DFT results

| Formula | Symmetry | Theory | Average volume per atom [Å3/atom] |
|---|---|---|---|
| GeMoSe5 | P-1 | r²SCAN+rVV10 | 26.5 |
| K2Ba10Ca2Ni7O27 | C2 | r2SCAN | 14.6 |
| Ti2MoAl | Fm-3m | r2SCAN | 15.9 |
| CoPd2ZrO6 | Imma | r²SCAN+U | 11.4 |
| MgNiAl5 | P2/m | r2SCAN | 16.1 |
| CaPtOF2 | P2_1/c | r2SCAN | 13.3 |
| Be3Bi2P4 | Pna21 | r²SCAN+rVV10 | 19.9 |
| LiAgFe2S4 | Pc | r2SCAN | 20.4 |